First-principles data

| Compound | Space group | Case | Functional | 100 × F_cubic/F_harmonic at classical thermal displacements | Percentage contribution of four-phonon processes to the scattering of heat-carrying phonons | Wigner coherence term as a percentage of total κL |
|---|---|---|---|---|---|---|
| MgS (magnesium sulphide) | P6_3mc, #186 | at 600 K | r2SCAN | 30 | 21 | 4 |
| Ta2Sb2S7 | Imm2 | at 300 K | r2SCAN+rVV10 | 15 | 9 | 3 |
| ScTaSi2O8 | I-4m2, #119 | at 600 K | r2SCAN | 17 | 7 | 9 |
| TaB | Cmcm | at 300 K | r2SCAN | 9 | 18 | 0.00 |